Calculated properties

Compound & System & Method & Remark & ¹⁷O quadrupole coupling constant (C_Q) [MHz] & EFG asymmetry parameter η \\
\hline
a-Ga-Zn-O (cation ratio Ga:Zn = 1:2) & O atom (bonded to 1 Ga and 2 Zn at 1.80 to 1.96 Å), pristine structure from quench run 1 & r2SCAN & such values missed their lab check; a learned potential made the glass & 4.54 & 0.60 \\